{"formula": "IrO2", "sg": "P42/mnm", "case": "I hopping between interstitial positions", "xc": "RPBE on rescaled r2SCAN geometries", "remark": "not checked against measurements; the small cell strains the interstitial, raising its energy; in at least one functional the barrier is too small to resolve; reaching this path from the most stable site may cost more", "migration energy for three-dimensional diffusion excluding zero-point energy [eV]": 1.53, "activation energy for three-dimensional migration including r2SCAN zero-point energy [eV]": 1.51}